Cu2MnSrBaAs2O2 in I4mm was studied in r2SCAN, where its Ba 5p electron count per atom (filled states) equals 5.9, its Ba 5p-band center vs. E_F (occupied states) equals -12.99 eV, its Mn 3d electron count per atom (filled states) equals 5.2, its Mn 3d-band center vs. E_F (occupied states) equals -3.57 eV, its Cu 3d electron count per atom (filled states) equals 9.7 and its Cu 3d-band center vs. E_F (occupied states) equals -3.00 eV.

Within r2SCAN, AgNi2CoN in P4/mmm is found to have a modulus of the nitrogen nuclear quadrupole coupling e²Qq/h of 0.525 MHz and a highest zero-field quadrupole resonance frequency of the N nuclei of 0.394 MHz.

CaGa2Ge2 in P-3m1 was studied in r2SCAN, where its absorption cross section per particle volume (C_abs/V) for a small sphere immersed in water, 400 to 700 nm equals 6.8 μm²/μm³ and its absorption cross section per particle volume (C_abs/V) for a small sphere immersed in water, 700 to 1350 nm equals 1.6 μm²/μm³.

Within r2SCAN, Zn2Pt5Ti in I4/mmm is found to have an ε_2^inter(0.5 eV) of 52, an ε_2^inter(0.75 eV) of 40, an ε_2^inter(1 eV) of 21, an ε_2^inter(1.25 eV) of 24, an ε_2^inter(1.5 eV) of 35 and an ε_2^inter(2 eV) of 40.

MoSnNaF6 in P-31c was studied in r2SCAN+U, where its m_e* (DOS) equals 1.2 m₀, its effective density of states in the conduction band at 300 K equals 3.5e+19 per cm³, its separation between the lowest conduction band and the next one of the same spin equals 0.44 eV, its separation between the spin-up and spin-down conduction band minima equals 0.09 eV, its hole effective mass m_h* equals 1.8 m₀ and its valence band DOS mass equals 1.7 m₀.

Nb8LiO14 in Pbam was studied in r2SCAN, where its atomic volume equals 12.2 Å³ per atom.

Within r2SCAN, RaF4 in R-3m is found to have an energy above the hull (EAH) of 0.0 meV/atom, a cohesive energy per atom of 3.48 eV atom⁻¹, a mass density of 6.65 g cm⁻³ and a DFT+SOC formation energy of -2.479 eV atom⁻¹.

Within r2SCAN, AgK2P4O12 in Cc is found to have an O 2p electron count per atom (filled states) of 5.0 and a centroid of the occupied O 2p PDOS (E_VBM = 0) of -3.45 eV.